Formula, Space group, Case, Theory, Remark, Result
intermediate for In-N bond breaking in aqueous HCl etching of InN (cluster model In(OH)2(H2O)-NHIn(OH)2(H2O)), -, "3 further explicit waters, etchant at 1 mol/L, its parts already together, a path on which the metal first binds the new group; at this point: with the bond whole and a new group other than water on the metal", ωB97M-V/SMD//B3LYP-D4, -, Wiberg index of the scissile In–N bond to the leaving group 0.40
gaseous GaMe2(nPr), -, name: dimethyl(propyl)gallium, G0W0@ωB97X-D3(BJ)//ωB97X-D3(BJ), not checked against measurements, "BE of occupied level 2 (levels counted from the highest, degeneracies grouped) 9.7 eV; BE of occupied level 3 (levels counted from the highest, degeneracies grouped) 12.0 eV; BE of occupied level 4 (levels counted from the highest, degeneracies grouped) 12.0 eV; BE of occupied level 5 (levels counted from the highest, degeneracies grouped) 12.7 eV; BE of occupied level 6 (levels counted from the highest, degeneracies grouped) 13.6 eV; BE of occupied level 7 (levels counted from the highest, degeneracies grouped) 13.8 eV"
amorphous InGaZnO4 with 6.9 OH groups/nm², -, "Ti atom (in C6H15O3Ti; bonded to 3 O, and to 2 O of the surface) of the adsorbed product of the step O-Ti(OiPr)3* + H2O → O-Ti(OH)(OiPr)2* + iPrOH (earlier: Ti(OiPr)4 binds at O-H and loses OiPr as iPrOH), θ = 0.86 nm⁻²", r2SCAN ΔSCF on r2SCAN+rVV10 geometries, "not checked against measurements; one small patch, and a learned potential made the glass; the surface is metastable, as it has a lower form; the product may have lower forms; less sure for a transition metal in a compound", core-level Ti 2p3/2 binding-energy shift (relative to Ti bonded to 4 O in gaseous Ti(OiPr)4) -0.06 eV; initial-state part of the Ti 2p3/2 shift (relative to Ti bonded to 4 O in gaseous Ti(OiPr)4) 0.87 eV; final-state (screening) part of the Ti 2p3/2 shift (relative to Ti bonded to 4 O in gaseous Ti(OiPr)4) -0.93 eV
TaSi2, P6_222, "Si-site Ca (Ca(Si)), chemical potentials bounded by the elemental phases or spontaneous vacancy formation, competing compounds not considered", PBEsol on r2SCAN geometries, not checked against measurements, heat of solution of bulk calcium at the Ta-rich limit 2.73 eV; heat of solution of bulk calcium at the Si-rich limit 3.60 eV
interstitial H near the interface of amorphous SiO2 on monolayer MoS2, -, "0.4 Å into the monolayer MoS2 from interface 1, bonded to 1 O at charge +1, bonded to 1 S at charge -1", HSE06+D3(BJ), one site in one model; this method missed its lab check, "A_iso(95Mo) of the atom with the highest spin population, q = 0 41.5 MHz"
gaseous CrO2(OH)(OtBu), -, name: (tert-butoxo)(hydroxo)dioxochromium, binary-encounter-Bethe (BEB) theory on G0W0 levels//ωB97X-D3(BJ), not checked against measurements, total electron-impact ionization cross section at 12 eV 0.163 Å²; total electron-impact ionization cross section at 15 eV 1.67 Å²; total electron-impact ionization cross section at 20 eV 6.01 Å²; total electron-impact ionization cross section at 30 eV 12.6 Å²; total electron-impact ionization cross section at 50 eV 18.9 Å²; total electron-impact ionization cross section at 70 eV 20.7 Å²
CdTe, -, Cd-site Ru (Ru(Cd)), DD-RSH-CAM, "spin-orbit coupling matters here, and is left out; less sure for a partly filled d or f shell", trap level E_t − E_v (0/-1) 1.26 eV; trap depth E_c − E_t (0/-1) 0.70 eV
beta-Ga2O3, C2/m, "Zn–Fe defect pair (Zn(Ga)–Fe(Ga)), charge +2, spin 3, on the Ga site with 4 O at a mean 1.84 Å and the Ga site with 6 O at a mean 2.00 Å, about C1 symmetry, nucleus: O with 2 Ga at 1.90 to 2.03 Å and 1 Zn at 1.98 Å, 3.63 Å from the atom with the most spin", DFT-HSE06, the ground state is unsure, ¹⁷O Fermi contact term -12.8 MHz; ¹⁷O dipolar hyperfine coupling T (A∥ = a_iso + 2T) -17.5 MHz; e²qQ/h for ¹⁷O -8.58 MHz; quadrupolar asymmetry parameter η_Q 0.33; N↑ − N↓ in the atom's Voronoi cell 0.665 electrons; s-orbital spin population in the atom's PAW sphere 0.014 electrons
amorphous In-Ga-O with In:Ga = 3:1, -, "Ga atom (bonded to 4 O; 3.56 Å from the defect) at interstitial H (charge -1; as a hydroxyl; nearest metals In at 2.6 Å, In at 2.6 Å, In at 2.7 Å, In at 2.7 Å and In at 3.1 Å)", DFT-r2SCAN, "such values missed their lab check; a learned potential made the glass; metals trap two of the electrons, and in HSE06 such forms are almost never as stable as charge +1; includes a lasting rearrangement of the glass", ⁷¹Ga NMR quadrupolar coupling parameter C_Q 22.2 MHz; η_Q 0.06
H adsorbed on the Si-terminated (112) surface of tetragonal WSi2 with 7.2 preadsorbed O atoms per nm², -, in-plane cell area 1.24 nm², optB88-vdW//rev-vdW-DF2, the same calculation in rev-vdW-DF2 missed its lab check on clean surfaces; the surface itself rearranges; the layer rearranges into a lower form than its reference; the search may have missed a lower arrangement of the layer; may include a further rebuilding of the surface, formation energy referenced to gas-phase H2 -0.52 eV; change in adsorption energy relative to the clean surface (positive = weaker binding) 0.06 eV
isolated Au adatom on W(110) under 3% biaxial compressive strain, -, -, r2SCAN+rVV10, -, "minimum adatom–W distance in the ground-state adsorption geometry 2.66 Å; vertical distance above the outermost atom of the clean surface, at the minimum-energy site 2.15 Å; Bader charge in the most favourable adsorption site -0.51 e; abs(μ_spin) on the adatom (Hirshfeld, lowest site) 0.00 μB"
orthorhombic Ta3N5, -, "Ta-site K (K(Ta)), site 8f (6 × N, mean bond length 2.09 Å)", DFT-HSE06, a lower state may be missing; a further charge may be stable, q_min (lowest stable charge state) -4 e
"initially bare Ta(110), after adsorbing 19.6 O per nm²", -, "reaction 1/2 O2(g) → O(surface), 0.92 nm² cell", r2SCAN+rVV10, "this method missed its lab check; a rebuilt layer, which a real surface needn't reach", mean energy change of the reaction on going from zero to this coverage -4.89 eV; average reaction energy from 13.0 per nm² to this coverage -4.72 eV
initial complex of ReF6 with Zn(C2H5)2 on the gas-phase ligand-exchange pathway to Re(C2H5)F5 + Zn(C2H5)F, -, 2S+1 = 2, PW6B95-D3(BJ)//ωB97X-D3(BJ), not checked against measurements; strong spin-orbit coupling is left out, 298 K enthalpy referenced to the isolated reactants -16.7 kJ/mol
monoclinic ZrO2, P2_1/c, "Ti–Hf defect pair (Ti(Zr)–Hf(Zr)), charge -1, spin 1/2, about C1 symmetry, nucleus: O with 1 Ti at 2.03 Å and 2 Zr at 2.04 to 2.11 Å, 2.03 Å from the atom with the most spin", PBEsol on HSE06 geometries, -, ¹⁷O Fermi contact term 4.88 MHz; ¹⁷O dipolar hyperfine coupling T (A∥ = a_iso + 2T) -1.54 MHz; e²qQ/h for ¹⁷O -1.15 MHz; N↑ − N↓ in the atom's Voronoi cell 0.013 electrons
reactant complex of the gas-phase abstraction Ti(N(CH3)2)2Cl2 + Cl → Ti(CH3NCH2)(N(CH3)2)Cl2 + HCl, -, 2S+1 = 2, r2SCAN-D4//ωB97X-D3(BJ), not checked against measurements, 298 K enthalpy referenced to the isolated reactants -179.6 kJ/mol
O vacancy near the interface of orthorhombic HfO2(100) on amorphous SiO2, -, "depth 1.8 Å in o-HfO2 (from interface 2), 3-fold Hf-coordinated site", DFT-HSE06, one site in one model; not converged with the cell's size; this method missed its lab check; includes rebonding, frozen-geometry +2 → +1 transition level above the valence-band top of orthorhombic HfO2 5.70 eV; reorganisation energy released in charge state +1 after vertical charge transition from +2 1.78 eV; frozen-geometry +1 → +2 transition level above the valence-band top of orthorhombic HfO2 2.22 eV; reorganisation energy released in charge state +2 after vertical charge transition from +1 1.70 eV; mass-weighted structural difference between the equilibrium geometries in charge states +2 and +1 9.1 amu^½ Å
one Mo adatom on strained Ag(111) (ε_xx = ε_yy = +3%), -, -, transition-state theory on r2SCAN+rVV10, "not checked against measurements; only a scale, as the barrier is under 3 kT", site-to-site jump frequency per path along the easiest direction at 25 °C 3e+11 s⁻¹; site-to-site jump frequency per path along the easiest direction at 100 °C 4e+11 s⁻¹; site-to-site jump frequency per path along the easiest direction at 250 °C 5.5e+11 s⁻¹; site-to-site jump frequency per path along the easiest direction at 400 °C 6.5e+11 s⁻¹
Mo3Si, Pm-3n, "Ag migration by the vacancy mechanism, on Mo's site, paired with a vacancy of Mo, rich limits set by the pure elements or spontaneous vacancies, ignoring other compounds", RPBE on r2SCAN geometries, the same calculation in r2SCAN missed its lab check; an upper bound; diffusion in real samples may be far faster, "E_a for diffusion, equilibrium c_v, Mo-rich 3.73 eV; E_a for diffusion, equilibrium c_v, Si-rich 3.32 eV"
MoCl4 on the (321) surface of molybdenum precovered with 5.4 silicon atoms per nm², -, in-plane cell area 1.11 nm², optB88-vdW//rev-vdW-DF2, the same calculation in rev-vdW-DF2 missed its lab check on clean surfaces; it may split as it lands, ΔE_ads (negative for stable adsorption) -3.70 eV
monoclinic HfO2, -, "Y–Si defect pair (Y(Hf)–Si(Hf)), lowest-energy configuration for each charge state", DFT-HSE06, not checked against measurements, "E_f(strained) − E_f(unstrained) for q = -1 at E_F = E_VBM, hydrostatic ΔV/V_0 = -1.5% 197 meV; E_f(strained) − E_f(unstrained) for q = -1 at E_F = E_VBM, hydrostatic ΔV/V_0 = +1.5% -187 meV; change in defect formation energy at -2% biaxial strain in the (001) plane for charge state -1, with the Fermi level at the VBM -29 meV; change in defect formation energy at +2% biaxial strain in the (001) plane for charge state -1, with the Fermi level at the VBM -139 meV; ΔE_f (q = -1, E_F = E_VBM) at -1% strain under uniaxial stress along [100] 51 meV; ΔE_f (q = -1, E_F = E_VBM) at +1% strain under uniaxial stress along [100] -52 meV"
Cl/Rh(111) with 8.0 Cl atoms nm⁻² adsorbed on the originally clean surface, -, surface area of 0.75 nm² per cell, rev-vdW-DF2//r2SCAN+rVV10, r2SCAN+rVV10 missed its lab check on level shifts; r2SCAN+rVV10's magnetism here may be an artefact, WF 5.89 eV; work function change relative to the unmodified surface 0.45 eV
elementary step CH3CH(CH3)OH(ad) → CH3CH(CH2)OH(ad) + H(ad) on acac-modified Ir(111) (ligand density 3.1 nm⁻²), -, "1.61 nm² cell, acac: acetylacetonate", harmonic transition-state theory on optB88-vdW//rev-vdW-DF2, "the same calculation in rev-vdW-DF2 missed its lab check on clean surfaces' barriers; the layer has a lower arrangement that the search missed; the layer rearranges into a higher form than its reference, and a lower one may exist; the search may have missed a lower arrangement of the layer; may be too fast, as any rise to the separated fragments isn't counted", "log10 of the forward rate coefficient in s⁻¹ at 200 °C -2.1; log10 of the forward rate coefficient in s⁻¹ at 300 °C 0.4; log10 of the forward rate coefficient in s⁻¹ at 400 °C 2.1; log10 of the reactive sticking coefficient at 300 °C, neglecting site blocking by the layer -13.4"
Al-site-doped AlAs (F-43m) with 6.8×10²⁰ Be atoms per cm³ (3.12% of that sublattice), -, "periodic neutral impurities, r2SCAN lattice of the undoped host", DFT-r2SCAN, the same calculation in HSE06 missed its lab check, relative change in the optical effective mass due to spin-orbit coupling for the undoped host at the same hole density in the rigid-band approximation 25 %
amorphous In-Zn-O with In:Zn = 5:1, -, "O atom (bonded to 4 In; to 3 In without the defect; 2.71 Å from the defect) at an O vacancy holding two H (charge 0; as two H on metals; the missing O was bonded to 3 In; nearest metals In at 2.0 Å, In at 2.1 Å, In at 2.2 Å, In at 3.3 Å and Zn at 3.3 Å)", HSE06 on r2SCAN geometries, such values missed their lab check; a learned potential made the glass, ¹⁷O C_Q -1.47 MHz
hydroxylated wz-ZnO(0001) (5.6 μ-OH nm⁻²), -, "surface Zn atom (bonded to 5 O, and to Cl of the adsorbate; 0.9 Å below the adsorbate-free surface's top heavy atom) beside intact adsorbed AlCl3, θ = 0.92 nm⁻²", HSE06 ΔSCF on r2SCAN+rVV10 geometries, "its lab check passed, but had no case like this; the slab has an unscreened polarization field; partly dissociated, with a bond stretched by over 18%; the slab's own field lowers the top's lines by roughly 0.2 eV against the substrate's; its calibration, in a metal, may not carry over; at best metastable, as a reacted form is lower; a bond of the surface opens", "Zn 2p3/2 core ionization energy (relative to the vacuum level of the surface with no adsorbate, calibrated using one experimental peak) 1024.17 eV"
alpha-quartz SiO2, -, "Li–Al defect pair (Li(i)–Al(Si)), charge state 0", DFT-r2SCAN, -, "O Bader charge (mean of 2 atoms, 1.3 Å from defect centre) -1.62 e; Bader charge of one O atom 2.6 Å from the defect center -1.61 e; Bader charge of one O atom 2.7 Å from the defect center -1.61 e; Si Bader charge (mean of 2 atoms, 2.7 Å from defect centre) 3.22 e; O Bader charge (mean of 2 atoms, 3.1 Å from defect centre) -1.63 e; O Bader charge (mean of 2 atoms, 3.5 Å from defect centre) -1.62 e"
"slab model of the antipolar orthorhombic Pbca Hf0.5Zr0.5O2 (001) surface (free-standing, 6 cation layers)", -, "hkl relative to a 10.0 Å × 5.2 Å × 5.1 Å cell, alternating Hf and Zr cation planes, each surface covered with 2 H2O per 53 Å² cell", r2SCAN on r2SCAN+rVV10 geometries, the same calculation in r2SCAN+rVV10 missed its lab check; the bare film is only metastable, "energy of adsorption on the initially bare film, per H2O (negative when energetically favoured) -2.304 eV"
amorphous 5:1:6 indium-gallium-zinc oxide, -, "Zn atom (bonded to 4 O; 3.37 Å from the defect) at interstitial H (charge -1; as a hydroxyl; nearest metals Zn at 2.6 Å, In at 2.7 Å, Ga at 2.8 Å, Zn at 2.8 Å and In at 2.8 Å)", DFT-r2SCAN, "such values missed their lab check; a learned potential made the glass; it may ionize in a larger cell; metals trap two of the electrons, and in HSE06 such forms are almost never as stable as charge +1", ⁶⁷Zn NQCC (C_Q) 20.6 MHz; η_Q 0.72
a C dangling bond (backed by three Si) near the interface of SiO2 on the polar faces of 4H-SiC (model 2), -, "0.8 Å into the 4H-SiC from interface 2, the C face, (000-1), of 4H-SiC against SiO2, total charge 0, reaction: C• + H2 → C-H + H", LC-ωPBE, one path at one site in one model; the same calculation in HSE06 missed its lab check, barrier height for the reverse reaction 0.41 eV
near-interface H interstitial in the o-HfO2(100)/a-Al2O3 stack, -, "depth of 3.6 Å in amorphous Al2O3 from interface 1, 1 O neighbor(s) in charge state +1, 2 Al neighbor(s) in charge state -1", DFT-HSE06, one site in one model; this method missed its lab check, "A_iso(1H) of the atom with the highest spin population, q = 0 1065.0 MHz"
SiH2I adsorbed on Ni/Si-terminated NiSi(111) precovered with 1.9 ethylcyclopentadienyl groups per square nanometre, -, in-plane cell area 1.54 nm², r2SCAN+rVV10//rev-vdW-DF2, the same calculation in rev-vdW-DF2 missed its lab check on clean surfaces; the clean surface's cell may differ in width, change in adsorption energy relative to the clean surface (positive = weaker binding) -0.04 eV